Formula, Symmetry, System, Method, Remark, Result
ferroelectric orthorhombic HfO2, -, "Hf-site W (W_Hf), charge -1, spin 3/2, about C1 symmetry, nucleus: O with 3 Hf at 2.03 to 2.12 Å, 2.79 Å from the atom with the most spin", r2SCAN on HSE06 geometries, the electron may be partly the host's own; in a test radical the isotropic part was over 25% off the all-electron value, isotropic ¹⁷O hyperfine coupling a -11.3 MHz; axial ¹⁷O hyperfine coupling b (A∥ = a + 2b) -1.16 MHz
monoclinic ZrO2, P21/c, "Zr-site Ga paired with a vacant O site (Ga_Zr–Va_O), charge +2, spin 1/2, on the O site with 3 Zr at a mean 2.09 Å, about C1 symmetry, nucleus: O with 3 Zr at 2.02 to 2.26 Å, 2.54 Å from the atom with the most spin", HSE06, -, isotropic ¹⁷O hyperfine coupling a -18.5 MHz; axial ¹⁷O hyperfine coupling b (A∥ = a + 2b) -13.2 MHz; quadrupole coupling eQVzz/h of ¹⁷O -1.39 MHz; field-gradient asymmetry η 0.68; net spin on the atom (in its Voronoi cell) 0.075 electrons; net s spin on the atom (in its PAW sphere) 0.003 electrons
MgO, Fm-3m, "Mg-site Sc paired with a vacant Mg site (Sc_Mg–Va_Mg), charge +2, spin 3/2, about C2v symmetry, nucleus: O with 5 Mg at 2.13 to 2.23 Å, with the most spin, mean of 2 alike", PBEsol on HSE06 geometries, -, isotropic ¹⁷O hyperfine coupling a -7.72 MHz; axial ¹⁷O hyperfine coupling b (A∥ = a + 2b) -21.5 MHz; quadrupole coupling eQVzz/h of ¹⁷O -7.37 MHz; net spin on the atom (in its Voronoi cell) 0.487 electrons
ordered Hf0.5Zr0.5O2, Pc, "O-site F paired with Hf-site Sr (F_O–Sr_Hf), polar orthorhombic phase, Hf and Zr in alternate (001) planes, charge 0, spin 1/2, on the O site with 2 Hf and 1 Zr at a mean 2.11 Å, about C1 symmetry, nucleus: O with 1 Hf at 2.01 Å, 1 Zr at 2.14 Å, 1 O at 2.26 Å and 1 Sr at 2.52 Å, 2.26 Å from the atom with the most spin", DD-PBE0 on HSE06 geometries, this charge is never the stable one; the defect's images may have set the spin's place, isotropic ¹⁷O hyperfine coupling a -45.6 MHz; axial ¹⁷O hyperfine coupling b (A∥ = a + 2b) -72.2 MHz; quadrupole coupling eQVzz/h of ¹⁷O -7.34 MHz; net spin on the atom (in its Voronoi cell) 0.455 electrons